First-principles data

1. Ti3AlN (space group Cmcm): r2SCAN formation energy -1.09 eV/atom
2. SnPTe3 (space group R-3): r2SCAN formation energy -0.04 eV/atom
3. CaB2O4 (space group P-3c1): r2SCAN formation energy -2.77 eV/atom [experiment: CaB2O4 (orthorhombic, Pbcn): formation enthalpy -2031 kJ/mol]
4. Li4LuSc3C2O4 (space group R3m): r2SCAN formation energy -2.03 eV/atom
5. MgMn2Se2S (space group P3m1): r2SCAN formation energy -1.17 eV/atom
6. 2H-WS2: r2SCAN+rVV10 formation energy -0.91 eV/atom [experiment: formation enthalpy -259.4 kJ/mol, or -0.8962 eV/atom (hexagonal, 298 K)]
7. Ta7Fe9Sb8 (space group P-42m): r2SCAN formation energy -0.11 eV/atom
8. beta-TlInS2: r2SCAN+rVV10 formation energy -0.68 eV/atom
9. LaAu2Zn3 (space group P6/mmm): r2SCAN formation energy -0.54 eV/atom
10. HgTe (space group Pa-3): r2SCAN+rVV10 formation energy -0.12 eV/atom [experiment: HgTe (F-43m): formation enthalpy -7.6 kcal/mol (298 K)]
11. AcZn2 (space group P63/mmc): r2SCAN formation energy -0.32 eV/atom
12. Cs2WO3S (space group P-3): r2SCAN formation energy -2.05 eV/atom
13. LiCa2NiN2 (space group P4_2/mnm): r2SCAN formation energy -0.76 eV/atom
14. PmMgGe (space group I4/mmm): r2SCAN formation energy -0.76 eV/atom
15. HfGeSe3 (space group R3m): r2SCAN+D4 formation energy -1.00 eV/atom
16. ordered In0.5Ga0.5N (space group I-42d): HSE06 formation energy -0.21 eV/atom
17. Ba2TbInSe5 (space group Cmc2_1): r2SCAN+rVV10 formation energy -1.94 eV/atom
18. BaIr4Ge4 (space group I4/m): r2SCAN formation energy -0.43 eV/atom
19. Mo3O7F2 (space group Amm2): r2SCAN formation energy -2.29 eV/atom
20. Ho5Fe18CoAs12 (space group P-62m): r2SCAN formation energy -0.46 eV/atom
21. BaSnSeS2 (space group Pnma): HSE06+D3 formation energy -1.34 eV/atom
22. YThB5 (space group P-1), non-spin-polarized: r2SCAN formation energy -0.60 eV/atom
23. ZnSi7P2 (space group I-4m2): HSE06 formation energy -0.12 eV/atom
24. CsGaHf2O6 (space group Cmcm): r2SCANh formation energy -3.03 eV/atom